Calculated properties

gas-phase reaction Mo(NtBu)2(NEt2)2 → Mo(NtBu)2(NEt2) + NEt2 / a collision-limit estimate on ωB97M-V//PBE0-D3(BJ) (remark: not checked against measurements) / log10 of an upper bound on the high-pressure rate constant in s⁻¹ at 200 °C: -12.4 / log10 of an upper bound on the high-pressure rate constant in s⁻¹ at 300 °C: -6.5 / log10 of an upper bound on the high-pressure rate constant in s⁻¹ at 400 °C: -2.3
the gas-phase reaction AlCpMe2 → AlCpMe + Me / a collision-limit estimate on ωB97M-V//PBE0-D3(BJ) (remark: not checked against measurements) / log10 of an upper bound on the high-pressure rate constant in s⁻¹ at 200 °C: -18.8 / log10 of an upper bound on the high-pressure rate constant in s⁻¹ at 300 °C: -12.3 / log10 of an upper bound on the high-pressure rate constant in s⁻¹ at 400 °C: -7.8